Simulation summary

crystal; symmetry; case; theory; surface energy [J/m2]
CuZnGaS3; I212121; (105) surface; r2SCAN; 0.58